Relaxed structures from a DFT study of these cases:
- a 2-atom Nb cluster on bare monoclinic HfO2(-111)
- a single Nb adatom on bare monoclinic HfO2(-111)
- a 3-atom Nb cluster on bare monoclinic HfO2(-111)
- a 4-atom Nb cluster on bare monoclinic HfO2(-111)
- a 5-atom Nb cluster on bare monoclinic HfO2(-111)
- a 6-atom Nb cluster on bare monoclinic HfO2(-111)

They can include metastable forms and reference structures, such as a clean host or a free molecule. Learned potentials proposed many of the starting structures, and made any amorphous part.

A slab (Hf36Nb3O72, net moment 1 μB), relaxed in rev-vdW-DF2 with the first 36 atoms held:
111
Lattice="11.8704 0 0 -4.9449 11.0328 0 0 0 27.3" pbc="T T F"
O 7.924 3.174 2
O 2.319 6.852 2
O -3.286 10.529 2
O 10.59 0.416 2.448
O 4.985 4.093 2.448
O -0.62 7.771 2.448
O 4.385 0.5 2.553
O -1.22 4.177 2.553
O 5.045 7.855 2.553
O 8.164 0.628 2.949
Hf 9.442 2.306 2.904
O 2.559 4.306 2.949
Hf 3.837 5.984 2.904
O -3.046 7.983 2.949
Hf -1.768 9.662 2.904
O 1.771 1.988 3.136
O 8.036 5.665 3.136
O 2.431 9.343 3.136
Hf 3.79 2.556 3.16
Hf -1.815 6.234 3.16
Hf 4.451 9.911 3.16
Hf 6.25 0.095 3.445
Hf 0.579 0.316 3.425
Hf 0.645 3.772 3.445
Hf 6.844 3.994 3.425
Hf 6.91 7.45 3.445
Hf 1.239 7.671 3.425
O 5.826 2.098 3.943
O 0.221 5.776 3.943
O 6.486 9.454 3.943
O -0.571 2.208 4.154
O 5.695 5.886 4.154
O 0.09 9.564 4.154
O 8.513 3.06 4.492
O 2.908 6.738 4.492
O -2.697 10.416 4.492
O 3.737 2.887 5.145
O -1.877 6.567 5.148
O 4.38 10.255 5.142
O 6.645 0.189 5.516
O 1.036 3.859 5.508
O 7.292 7.508 5.512
O 0.217 0.274 5.742
O 6.501 3.942 5.746
O 0.883 7.618 5.752
Hf 5.493 2.016 6.046
Hf -0.124 5.702 6.044
Hf 6.134 9.383 6.065
O 4.218 0.429 6.222
O -1.394 4.103 6.213
O 4.872 7.771 6.244
Hf -0.285 2.243 6.301
Hf 5.982 5.913 6.296
Hf 0.378 9.61 6.317
Hf 8.536 3.535 6.52
Hf 2.916 7.214 6.511
Hf -2.687 10.87 6.502
O 9.648 1.679 6.626
O 4.022 5.348 6.568
O -1.559 9.015 6.597
Hf 8.386 0.061 6.793
Hf 2.773 3.758 6.756
Hf -2.843 7.438 6.774
O 1.77 1.83 7.061
O 8.022 5.514 7.114
O 2.4 9.196 7.089
O -3.989 9.275 7.243
O 7.222 1.928 7.329
O 1.595 5.579 7.316
O 4.546 2.91 7.675
O -1.076 6.534 7.692
O 5.136 10.209 7.669
O -0.224 2.752 8.344
O 5.953 6.26 8.355
O 0.354 10.05 8.364
O 3.184 7.213 8.63
O -2.318 10.946 8.632
O 8.843 3.582 8.672
O 8.006 0 8.919
O 2.445 3.674 8.867
O -3.148 7.364 8.878
Hf 1.511 1.739 9.317
Hf 7.613 2.019 9.389
Hf 7.685 5.492 9.422
Hf 1.977 5.654 9.376
Hf 1.998 9.148 9.422
Hf -3.579 9.39 9.401
O 0.122 0.144 9.457
Hf 4.501 3.256 9.652
Hf -1.138 6.853 9.674
O 0.867 7.433 9.73
O 6.303 8.751 9.682
Hf 5.055 10.547 9.732
O 6.526 3.829 9.83
O 5.7 1.489 9.856
Hf -1.2 3.416 9.927
Hf 4.949 7.104 9.872
O 0.106 5.079 9.968
Hf -0.575 10.876 9.99
O 9.457 1.624 10.317
O 3.845 5.293 10.317
O 3.321 1.773 10.398
O -2.342 5.332 10.413
O -1.644 8.886 10.352
O 3.878 8.947 10.386
O 0.287 2.383 10.923
O 6.64 6.487 10.901
O 0.978 9.989 10.872
Nb 0.459 0.279 11.601
Nb 6.748 8.664 11.81
Nb -2.891 9.369 12.141

A slab (Hf36Nb3O72, net moment 1 μB), relaxed in PBEsol with the first 36 atoms held:
111
Lattice="11.8704 0 0 -4.9449 11.0328 0 0 0 27.3" pbc="T T F"
O 7.924 3.174 2
O 2.319 6.852 2
O -3.286 10.529 2
O 10.59 0.416 2.448
O 4.985 4.093 2.448
O -0.62 7.771 2.448
O 4.385 0.5 2.553
O -1.22 4.177 2.553
O 5.045 7.855 2.553
O 8.164 0.628 2.949
Hf 9.442 2.306 2.904
O 2.559 4.306 2.949
Hf 3.837 5.984 2.904
O -3.046 7.983 2.949
Hf -1.768 9.662 2.904
O 1.771 1.988 3.136
O 8.036 5.665 3.136
O 2.431 9.343 3.136
Hf 3.79 2.556 3.16
Hf -1.815 6.234 3.16
Hf 4.451 9.911 3.16
Hf 6.25 0.095 3.445
Hf 0.579 0.316 3.425
Hf 0.645 3.772 3.445
Hf 6.844 3.994 3.425
Hf 6.91 7.45 3.445
Hf 1.239 7.671 3.425
O 5.826 2.098 3.943
O 0.221 5.776 3.943
O 6.486 9.454 3.943
O -0.571 2.208 4.154
O 5.695 5.886 4.154
O 0.09 9.564 4.154
O 8.513 3.06 4.492
O 2.908 6.738 4.492
O -2.697 10.416 4.492
O 3.728 2.884 5.133
O -1.867 6.562 5.131
O 4.398 10.256 5.126
O 6.623 0.171 5.503
O 1.036 3.862 5.498
O 7.299 7.534 5.494
O 0.229 0.262 5.726
O 6.491 3.944 5.726
O 0.892 7.621 5.734
Hf -0.115 5.689 6.024
Hf 6.135 9.375 6.022
Hf 5.476 2.026 6.055
O 4.213 0.413 6.241
O -1.397 4.11 6.189
O 4.871 7.784 6.174
Hf -0.284 2.251 6.257
Hf 5.984 5.918 6.269
Hf 0.375 9.595 6.294
Hf 8.525 3.526 6.501
Hf 2.932 7.215 6.484
Hf -2.681 10.88 6.489
O 9.655 1.676 6.58
O 4.043 5.359 6.588
O -1.584 9.024 6.563
Hf 8.37 0.101 6.736
Hf -2.836 7.429 6.737
Hf 2.795 3.751 6.768
O 1.743 1.836 7.049
O 8.025 5.507 7.046
O 2.44 9.203 7.039
O 7.225 1.923 7.258
O 1.62 5.605 7.281
O -4.001 9.264 7.278
O 4.493 2.862 7.65
O -1.077 6.567 7.637
O 5.169 10.227 7.63
O -0.265 2.771 8.266
O 6.023 6.456 8.265
O 0.374 9.913 8.333
O 8.849 3.567 8.637
O 3.206 7.271 8.609
O -2.417 10.908 8.622
O 8.043 0.015 8.819
O -3.177 7.349 8.823
O 2.437 3.707 8.857
Hf 1.353 1.794 9.279
Hf 7.68 5.461 9.322
Hf 2.01 5.702 9.327
Hf 2.104 9.11 9.283
Hf -3.632 9.338 9.32
Hf 7.651 2.012 9.373
O 6.472 3.792 9.506
O 0.197 0.119 9.558
Hf -1.128 6.884 9.601
Hf 5.12 10.586 9.594
O 5.654 1.371 9.739
Hf 4.489 3.305 9.696
O 0.898 7.486 9.745
O 0.1 5.157 9.827
Hf -1.189 3.489 9.871
Hf 5.089 7.158 9.866
O 6.372 8.843 9.893
Hf -0.701 10.753 9.87
O 9.54 1.581 10.2
O 3.208 1.677 10.236
O 3.881 5.34 10.216
O -1.728 8.909 10.197
O -2.327 5.367 10.314
O 3.951 9.033 10.298
O 0.342 2.606 10.76
O 6.596 6.26 10.755
O 1.246 10.106 10.816
Nb 6.093 0.88 11.771
Nb 3.717 1.921 12.281
Nb -0.706 10.926 12.972

A slab (Hf36Nb3O72, net moment 1 μB), relaxed in rev-vdW-DF2 with the first 36 atoms held:
111
Lattice="11.8704 0 0 -4.9449 11.0328 0 0 0 27.3" pbc="T T F"
O 7.924 3.174 2
O 2.319 6.852 2
O -3.286 10.529 2
O 10.59 0.416 2.448
O 4.985 4.093 2.448
O -0.62 7.771 2.448
O 4.385 0.5 2.553
O -1.22 4.177 2.553
O 5.045 7.855 2.553
O 8.164 0.628 2.949
Hf 9.442 2.306 2.904
O 2.559 4.306 2.949
Hf 3.837 5.984 2.904
O -3.046 7.983 2.949
Hf -1.768 9.662 2.904
O 1.771 1.988 3.136
O 8.036 5.665 3.136
O 2.431 9.343 3.136
Hf 3.79 2.556 3.16
Hf -1.815 6.234 3.16
Hf 4.451 9.911 3.16
Hf 6.25 0.095 3.445
Hf 0.579 0.316 3.425
Hf 0.645 3.772 3.445
Hf 6.844 3.994 3.425
Hf 6.91 7.45 3.445
Hf 1.239 7.671 3.425
O 5.826 2.098 3.943
O 0.221 5.776 3.943
O 6.486 9.454 3.943
O -0.571 2.208 4.154
O 5.695 5.886 4.154
O 0.09 9.564 4.154
O 8.513 3.06 4.492
O 2.908 6.738 4.492
O -2.697 10.416 4.492
O 3.725 2.889 5.147
O -1.87 6.566 5.146
O 4.396 10.26 5.141
O 6.63 0.173 5.516
O 1.04 3.863 5.512
O 7.304 7.536 5.509
O 0.225 0.26 5.749
O 6.488 3.942 5.749
O 0.888 7.618 5.754
Hf -0.115 5.694 6.046
Hf 6.136 9.379 6.044
Hf 5.477 2.027 6.074
O -1.399 4.109 6.209
O 4.868 7.782 6.192
O 4.211 0.414 6.254
Hf -0.284 2.251 6.283
Hf 5.984 5.92 6.295
Hf 0.373 9.596 6.318
Hf 8.523 3.522 6.523
Hf 2.93 7.209 6.505
Hf -2.683 10.876 6.511
O 9.652 1.67 6.599
O 4.042 5.352 6.61
O -1.586 9.018 6.577
Hf 8.368 0.091 6.765
Hf 2.79 3.742 6.794
Hf -2.838 7.421 6.766
O 1.744 1.833 7.078
O 8.024 5.505 7.077
O 2.438 9.198 7.067
O 7.217 1.918 7.299
O 1.613 5.597 7.321
O -4.007 9.26 7.319
O 4.497 2.853 7.69
O -1.072 6.562 7.683
O 5.171 10.218 7.676
O -0.274 2.753 8.312
O 6.011 6.443 8.314
O 0.363 9.914 8.37
O 3.209 7.267 8.644
O 8.849 3.563 8.673
O -2.405 10.907 8.657
O 8.038 0.01 8.866
O 2.439 3.696 8.902
O -3.177 7.344 8.87
Hf 1.358 1.789 9.335
Hf 2.098 9.108 9.331
Hf 7.632 2.006 9.423
Hf 7.678 5.46 9.38
Hf 2.005 5.696 9.38
Hf -3.631 9.336 9.374
O 0.196 0.115 9.62
O 6.464 3.793 9.567
Hf 4.481 3.289 9.748
Hf -1.133 6.881 9.663
Hf 5.115 10.581 9.656
O 5.654 1.377 9.802
O 0.894 7.481 9.805
Hf -1.197 3.476 9.934
O 0.095 5.146 9.877
Hf 5.08 7.151 9.932
Hf -0.687 10.758 9.945
O 6.369 8.835 9.951
O 9.523 1.578 10.28
O 3.199 1.661 10.33
O 3.87 5.332 10.289
O -1.738 8.911 10.28
O -2.336 5.359 10.395
O 3.937 9.027 10.375
O 0.346 2.599 10.828
O 6.596 6.252 10.827
O 1.213 10.09 10.867
Nb 6.102 0.853 11.909
Nb 3.753 1.883 12.401
Nb -0.687 10.887 13.159

A slab (Hf36Nb4O72), relaxed in r2SCAN+rVV10 with the first 36 atoms held:
112
Lattice="11.8704 0 0 -4.9449 11.0328 0 0 0 27.3" pbc="T T F"
O 7.924 3.174 2
O 2.319 6.852 2
O -3.286 10.529 2
O 10.59 0.416 2.448
O 4.985 4.093 2.448
O -0.62 7.771 2.448
O 4.385 0.5 2.553
O -1.22 4.177 2.553
O 5.045 7.855 2.553
O 8.164 0.628 2.949
Hf 9.442 2.306 2.904
O 2.559 4.306 2.949
Hf 3.837 5.984 2.904
O -3.046 7.983 2.949
Hf -1.768 9.662 2.904
O 1.771 1.988 3.136
O 8.036 5.665 3.136
O 2.431 9.343 3.136
Hf 3.79 2.556 3.16
Hf -1.815 6.234 3.16
Hf 4.451 9.911 3.16
Hf 6.25 0.095 3.445
Hf 0.579 0.316 3.425
Hf 0.645 3.772 3.445
Hf 6.844 3.994 3.425
Hf 6.91 7.45 3.445
Hf 1.239 7.671 3.425
O 5.826 2.098 3.943
O 0.221 5.776 3.943
O 6.486 9.454 3.943
O -0.571 2.208 4.154
O 5.695 5.886 4.154
O 0.09 9.564 4.154
O 8.513 3.06 4.492
O 2.908 6.738 4.492
O -2.697 10.416 4.492
O 3.732 2.889 5.13
O -1.871 6.58 5.129
O 4.397 10.235 5.133
O 6.637 0.174 5.493
O 1.025 3.839 5.5
O 7.302 7.54 5.504
O 0.233 0.266 5.732
O 6.492 3.939 5.738
O 0.884 7.633 5.725
Hf 5.485 2.021 6.022
Hf 6.153 9.371 6.033
Hf -0.123 5.713 6.052
O 4.212 0.429 6.199
O -1.386 4.099 6.218
O 4.889 7.784 6.226
Hf -0.285 2.239 6.275
Hf 5.984 5.924 6.302
Hf 0.372 9.592 6.276
Hf 8.536 3.536 6.484
Hf 2.934 7.206 6.495
Hf -2.675 10.897 6.494
O 9.633 1.667 6.551
O 4.038 5.35 6.568
O -1.568 9.04 6.598
Hf 8.377 0.078 6.727
Hf 2.761 3.777 6.738
Hf -2.818 7.423 6.763
O 8.035 5.516 7.039
O 2.426 9.188 7.045
O 1.757 1.842 7.073
O 1.627 5.623 7.225
O 7.21 1.902 7.276
O -3.993 9.283 7.291
O 4.527 2.873 7.63
O -1.115 6.543 7.649
O 5.196 10.269 7.647
O -0.299 2.627 8.313
O 5.961 6.275 8.325
O 0.43 10.102 8.293
O 8.797 3.528 8.588
O -2.413 10.933 8.626
O 3.295 7.321 8.656
O 2.449 3.698 8.815
O 3.104 11.026 8.829
O -3.205 7.358 8.862
Hf 7.592 1.979 9.323
Hf 7.638 5.426 9.315
Hf 2.124 9.131 9.3
Hf -3.631 9.364 9.339
Hf 1.416 1.828 9.351
Hf 2.063 5.731 9.369
O 0.8 7.519 9.455
Hf 4.488 3.162 9.591
Hf 5.158 10.638 9.611
O 0.235 0.161 9.747
O 6.5 3.73 9.697
O 0.093 5.102 9.694
Hf -1.204 6.877 9.698
Hf -1.287 3.458 9.841
O 6.306 8.851 9.813
Hf -0.593 10.81 9.833
O 5.705 1.394 9.851
Hf 5.105 7.141 10.017
O 9.475 1.621 10.241
O 4.04 5.136 10.226
O -1.794 8.992 10.24
O 3.26 1.665 10.325
O -2.363 5.276 10.267
O 3.906 9.254 10.505
O 0.385 2.796 10.832
O 6.689 6.294 10.791
O 0.825 9.806 10.839
Nb 1.005 7.741 11.649
Nb 0.606 4.924 11.8
Nb 2.88 5.552 12.048
Nb 3.195 8.124 12.194

A slab (Hf36Nb4O72), relaxed in r2SCAN+rVV10 with the first 36 atoms held:
112
Lattice="11.8704 0 0 -4.9449 11.0328 0 0 0 27.3" pbc="T T F"
O 7.924 3.174 2
O 2.319 6.852 2
O -3.286 10.529 2
O 10.59 0.416 2.448
O 4.985 4.093 2.448
O -0.62 7.771 2.448
O 4.385 0.5 2.553
O -1.22 4.177 2.553
O 5.045 7.855 2.553
O 8.164 0.628 2.949
Hf 9.442 2.306 2.904
O 2.559 4.306 2.949
Hf 3.837 5.984 2.904
O -3.046 7.983 2.949
Hf -1.768 9.662 2.904
O 1.771 1.988 3.136
O 8.036 5.665 3.136
O 2.431 9.343 3.136
Hf 3.79 2.556 3.16
Hf -1.815 6.234 3.16
Hf 4.451 9.911 3.16
Hf 6.25 0.095 3.445
Hf 0.579 0.316 3.425
Hf 0.645 3.772 3.445
Hf 6.844 3.994 3.425
Hf 6.91 7.45 3.445
Hf 1.239 7.671 3.425
O 5.826 2.098 3.943
O 0.221 5.776 3.943
O 6.486 9.454 3.943
O -0.571 2.208 4.154
O 5.695 5.886 4.154
O 0.09 9.564 4.154
O 8.513 3.06 4.492
O 2.908 6.738 4.492
O -2.697 10.416 4.492
O 3.734 2.902 5.129
O -1.869 6.556 5.133
O 4.393 10.244 5.13
O 6.63 0.162 5.501
O 1.037 3.862 5.505
O 7.297 7.529 5.493
O 0.227 0.262 5.737
O 6.489 3.955 5.725
O 0.893 7.621 5.731
Hf -0.113 5.693 6.033
Hf 6.144 9.376 6.022
Hf 5.482 2.035 6.053
O 4.219 0.421 6.219
O -1.376 4.106 6.225
O 4.872 7.784 6.2
Hf -0.282 2.245 6.301
Hf 5.976 5.915 6.276
Hf 0.375 9.594 6.275
Hf 8.539 3.528 6.495
Hf 2.93 7.22 6.494
O -1.578 9.022 6.55
Hf -2.675 10.891 6.484
O 9.643 1.672 6.568
O 4.037 5.362 6.597
Hf 8.366 0.099 6.738
Hf -2.833 7.433 6.727
Hf 2.787 3.746 6.762
O 1.768 1.838 7.04
O 8.031 5.51 7.047
O 2.417 9.197 7.073
O 7.233 1.946 7.225
O 1.612 5.606 7.29
O -4.001 9.257 7.276
O 4.49 2.867 7.648
O -1.069 6.592 7.647
O 5.187 10.228 7.63
O -0.306 2.595 8.325
O 6.035 6.424 8.293
O 0.361 9.983 8.314
O 3.192 7.255 8.626
O -2.413 10.883 8.589
O 8.9 3.644 8.657
O 8.053 0.02 8.816
O -3.161 7.35 8.828
O 2.399 3.681 8.861
Hf 1.373 1.749 9.315
Hf 7.729 5.454 9.3
Hf 1.974 5.686 9.339
Hf -3.619 9.334 9.323
Hf 7.668 2.053 9.37
Hf 2.075 9.184 9.353
O 6.405 3.842 9.456
Hf -1.107 6.963 9.611
Hf 5.148 10.517 9.592
O 0.234 0.053 9.696
O 5.698 1.425 9.694
Hf 4.402 3.2 9.698
O 0.896 7.516 9.75
O 0.039 5.174 9.813
Hf 5.011 7.133 9.833
O 6.364 8.749 9.85
Hf -0.627 10.814 9.842
Hf -1.159 3.463 10.016
O 9.641 1.456 10.229
O 3.81 5.313 10.24
O -1.736 8.977 10.242
O 3.242 1.599 10.266
O 3.919 9.02 10.325
O -2.361 5.581 10.507
O 0.423 2.615 10.792
O 6.428 6.129 10.842
O 1.045 10.152 10.832
Nb 6.611 4.067 11.649
Nb 6.21 1.246 11.801
Nb 8.478 1.868 12.053
Nb 8.804 4.451 12.192

A slab (Hf36Nb4O72), relaxed in r2SCAN+rVV10 with the first 36 atoms held:
112
Lattice="11.8704 0 0 -4.9449 11.0328 0 0 0 27.3" pbc="T T F"
O 7.924 3.174 2
O 2.319 6.852 2
O -3.286 10.529 2
O 10.59 0.416 2.448
O 4.985 4.093 2.448
O -0.62 7.771 2.448
O 4.385 0.5 2.553
O -1.22 4.177 2.553
O 5.045 7.855 2.553
O 8.164 0.628 2.949
Hf 9.442 2.306 2.904
O 2.559 4.306 2.949
Hf 3.837 5.984 2.904
O -3.046 7.983 2.949
Hf -1.768 9.662 2.904
O 1.771 1.988 3.136
O 8.036 5.665 3.136
O 2.431 9.343 3.136
Hf 3.79 2.556 3.16
Hf -1.815 6.234 3.16
Hf 4.451 9.911 3.16
Hf 6.25 0.095 3.445
Hf 0.579 0.316 3.425
Hf 0.645 3.772 3.445
Hf 6.844 3.994 3.425
Hf 6.91 7.45 3.445
Hf 1.239 7.671 3.425
O 5.826 2.098 3.943
O 0.221 5.776 3.943
O 6.486 9.454 3.943
O -0.571 2.208 4.154
O 5.695 5.886 4.154
O 0.09 9.564 4.154
O 8.513 3.06 4.492
O 2.908 6.738 4.492
O -2.697 10.416 4.492
O 3.736 2.901 5.13
O -1.879 6.581 5.137
O 4.406 10.244 5.127
O 6.639 0.178 5.492
O 1.024 3.834 5.499
O 7.308 7.537 5.507
O 0.235 0.265 5.735
O 6.494 3.951 5.734
O 0.883 7.633 5.728
Hf 5.481 2.027 6.026
Hf 6.162 9.366 6.031
Hf -0.134 5.716 6.068
O 4.212 0.432 6.178
O -1.393 4.101 6.215
O 4.878 7.789 6.196
Hf -0.284 2.242 6.27
Hf 5.987 5.938 6.294
Hf 0.367 9.596 6.269
O 9.633 1.675 6.549
Hf 8.529 3.549 6.488
Hf 2.927 7.192 6.485
Hf -2.669 10.894 6.49
O 4.051 5.348 6.583
O -1.562 9.04 6.599
Hf 8.384 0.095 6.708
Hf 2.764 3.778 6.739
Hf -2.799 7.412 6.796
O 2.435 9.188 7.029
O 1.763 1.843 7.067
O 8.006 5.523 7.081
O 1.624 5.606 7.221
O 7.205 1.914 7.269
O -3.98 9.276 7.295
O 4.526 2.866 7.649
O 5.196 10.26 7.635
O -1.113 6.54 7.67
O -0.285 2.639 8.303
O 5.964 6.411 8.321
O 0.434 10.119 8.285
O 8.803 3.515 8.582
O 3.263 7.274 8.62
O -2.374 10.953 8.611
O 8.045 0.014 8.803
O 2.468 3.691 8.824
O -3.175 7.369 8.915
Hf 2.17 9.134 9.221
Hf 1.445 1.793 9.314
Hf 7.579 1.987 9.316
Hf -3.602 9.384 9.339
Hf 7.611 5.481 9.366
Hf 2.028 5.705 9.384
O 0.79 7.509 9.483
Hf 4.473 3.178 9.62
O 6.478 3.769 9.643
Hf 5.161 10.624 9.593
O 0.25 0.159 9.694
O 0.066 5.074 9.715
Hf -1.32 3.424 9.821
Hf -1.187 6.873 9.812
O 5.71 1.426 9.899
Hf 5.052 7.22 9.938
O 6.36 8.868 9.851
Hf -0.547 10.789 9.864
O 9.455 1.614 10.246
O 3.271 1.647 10.326
O 4.002 5.211 10.305
O 9.464 5.247 10.287
O -1.776 9.058 10.261
O 3.963 9.144 10.304
O 0.367 2.691 10.821
O 6.589 6.323 10.81
O 0.991 9.81 10.81
Nb 1.265 7.766 11.584
Nb 0.639 4.641 11.758
Nb 2.796 5.512 12.083
Nb -0.314 6.785 12.915

A slab (Hf36Nb4O72), relaxed in PBEsol with the first 36 atoms held:
112
Lattice="11.8704 0 0 -4.9449 11.0328 0 0 0 27.3" pbc="T T F"
O 7.924 3.174 2
O 2.319 6.852 2
O -3.286 10.529 2
O 10.59 0.416 2.448
O 4.985 4.093 2.448
O -0.62 7.771 2.448
O 4.385 0.5 2.553
O -1.22 4.177 2.553
O 5.045 7.855 2.553
O 8.164 0.628 2.949
Hf 9.442 2.306 2.904
O 2.559 4.306 2.949
Hf 3.837 5.984 2.904
O -3.046 7.983 2.949
Hf -1.768 9.662 2.904
O 1.771 1.988 3.136
O 8.036 5.665 3.136
O 2.431 9.343 3.136
Hf 3.79 2.556 3.16
Hf -1.815 6.234 3.16
Hf 4.451 9.911 3.16
Hf 6.25 0.095 3.445
Hf 0.579 0.316 3.425
Hf 0.645 3.772 3.445
Hf 6.844 3.994 3.425
Hf 6.91 7.45 3.445
Hf 1.239 7.671 3.425
O 5.826 2.098 3.943
O 0.221 5.776 3.943
O 6.486 9.454 3.943
O -0.571 2.208 4.154
O 5.695 5.886 4.154
O 0.09 9.564 4.154
O 8.513 3.06 4.492
O 2.908 6.738 4.492
O -2.697 10.416 4.492
O 3.732 2.901 5.128
O -1.87 6.556 5.134
O 4.392 10.24 5.129
O 6.626 0.161 5.5
O 1.034 3.863 5.503
O 7.296 7.53 5.492
O 0.228 0.259 5.735
O 6.489 3.955 5.719
O 0.894 7.621 5.728
Hf 5.478 2.031 6.046
Hf -0.115 5.688 6.026
Hf 6.142 9.371 6.016
O 4.214 0.418 6.216
O -1.379 4.104 6.221
O 4.868 7.781 6.198
Hf -0.279 2.248 6.299
Hf 5.979 5.917 6.273
Hf 0.377 9.596 6.275
Hf 8.533 3.526 6.492
Hf 2.925 7.217 6.492
Hf -2.68 10.887 6.485
O 9.645 1.673 6.567
O 4.037 5.365 6.599
O -1.577 9.022 6.555
Hf 8.368 0.102 6.737
Hf -2.833 7.433 6.732
Hf 2.788 3.748 6.765
O 1.764 1.837 7.039
O 8.025 5.51 7.046
O 2.411 9.197 7.076
O 7.234 1.944 7.213
O 1.612 5.603 7.287
O -3.999 9.25 7.276
O 4.488 2.868 7.643
O -1.073 6.585 7.645
O 5.186 10.226 7.623
O -0.308 2.599 8.323
O 6.037 6.428 8.29
O 0.362 9.993 8.313
O 8.895 3.645 8.648
O 3.185 7.258 8.626
O -2.422 10.885 8.591
O 8.056 0.021 8.81
O -3.162 7.341 8.834
O 2.393 3.68 8.858
Hf 1.364 1.745 9.31
Hf 7.724 5.449 9.299
Hf 1.973 5.689 9.333
Hf 2.072 9.185 9.345
Hf -3.619 9.332 9.321
Hf 7.669 2.058 9.356
O 6.401 3.834 9.452
Hf -1.11 6.952 9.608
Hf 5.145 10.51 9.584
O 0.23 0.046 9.693
O 5.703 1.423 9.681
Hf 4.391 3.199 9.693
O 0.888 7.521 9.743
O 0.043 5.178 9.831
Hf 5.008 7.129 9.825
Hf -0.633 10.813 9.843
O 6.365 8.745 9.861
Hf -1.162 3.465 10.015
O 9.646 1.451 10.224
O 3.802 5.312 10.233
O -1.735 8.974 10.235
O 3.242 1.599 10.258
O 3.918 9.017 10.314
O -2.361 5.55 10.5
O 0.418 2.609 10.789
O 6.404 6.103 10.838
O 1.055 10.172 10.835
Nb 6.593 4.049 11.619
Nb 6.193 1.24 11.756
Nb 8.479 1.88 12.005
Nb 8.787 4.414 12.158

A slab (Hf36Nb4O72), relaxed in rev-vdW-DF2 with the first 36 atoms held:
112
Lattice="11.8704 0 0 -4.9449 11.0328 0 0 0 27.3" pbc="T T F"
O 7.924 3.174 2
O 2.319 6.852 2
O -3.286 10.529 2
O 10.59 0.416 2.448
O 4.985 4.093 2.448
O -0.62 7.771 2.448
O 4.385 0.5 2.553
O -1.22 4.177 2.553
O 5.045 7.855 2.553
O 8.164 0.628 2.949
Hf 9.442 2.306 2.904
O 2.559 4.306 2.949
Hf 3.837 5.984 2.904
O -3.046 7.983 2.949
Hf -1.768 9.662 2.904
O 1.771 1.988 3.136
O 8.036 5.665 3.136
O 2.431 9.343 3.136
Hf 3.79 2.556 3.16
Hf -1.815 6.234 3.16
Hf 4.451 9.911 3.16
Hf 6.25 0.095 3.445
Hf 0.579 0.316 3.425
Hf 0.645 3.772 3.445
Hf 6.844 3.994 3.425
Hf 6.91 7.45 3.445
Hf 1.239 7.671 3.425
O 5.826 2.098 3.943
O 0.221 5.776 3.943
O 6.486 9.454 3.943
O -0.571 2.208 4.154
O 5.695 5.886 4.154
O 0.09 9.564 4.154
O 8.513 3.06 4.492
O 2.908 6.738 4.492
O -2.697 10.416 4.492
O 3.729 2.903 5.143
O -1.874 6.555 5.148
O 4.388 10.243 5.144
O 6.632 0.164 5.514
O 1.038 3.864 5.517
O 7.301 7.531 5.506
O 6.487 3.952 5.741
O 0.89 7.618 5.748
O 0.224 0.257 5.755
Hf -0.115 5.691 6.048
Hf 6.142 9.375 6.037
Hf 5.479 2.033 6.069
O 4.213 0.418 6.237
O -1.383 4.104 6.248
O 4.867 7.781 6.219
Hf -0.279 2.247 6.325
Hf 5.979 5.917 6.298
Hf 0.376 9.596 6.298
Hf 8.53 3.518 6.515
Hf 2.923 7.212 6.514
Hf -2.683 10.882 6.505
O 9.642 1.667 6.588
O 4.037 5.358 6.619
O -1.579 9.017 6.572
Hf 8.364 0.091 6.768
Hf 2.786 3.739 6.792
Hf -2.835 7.424 6.76
O 1.765 1.833 7.067
O 8.025 5.504 7.08
O 2.413 9.193 7.102
O 7.226 1.938 7.261
O 1.606 5.597 7.325
O -4.008 9.245 7.315
O 4.492 2.858 7.685
O -1.066 6.583 7.686
O 5.188 10.218 7.667
O 6.025 6.413 8.335
O -0.315 2.588 8.365
O 0.353 9.978 8.355
O -2.415 10.88 8.625
O 8.893 3.639 8.699
O 3.19 7.253 8.661
O 8.05 0.012 8.861
O 2.393 3.673 8.903
O -3.164 7.335 8.877
Hf 1.361 1.745 9.367
Hf 7.661 2.046 9.421
Hf 7.722 5.443 9.354
Hf 1.97 5.682 9.385
Hf 2.068 9.179 9.405
Hf -3.622 9.327 9.373
O 6.398 3.829 9.518
Hf 5.142 10.505 9.642
Hf -1.114 6.947 9.665
O 0.229 0.044 9.757
O 5.693 1.415 9.751
Hf 4.389 3.193 9.752
O 0.889 7.512 9.812
O 0.038 5.165 9.871
Hf 5.002 7.122 9.889
O 6.362 8.735 9.913
Hf -0.639 10.804 9.9
Hf -1.175 3.46 10.074
O 9.637 1.45 10.287
O 3.233 1.59 10.337
O 3.795 5.306 10.309
O -1.745 8.969 10.311
O 3.911 9.01 10.393
O -2.364 5.547 10.57
O 0.418 2.609 10.855
O 6.416 6.107 10.905
O 1.049 10.153 10.9
Nb 6.599 4.045 11.719
Nb 6.194 1.242 11.863
Nb 8.486 1.871 12.111
Nb 8.803 4.42 12.268
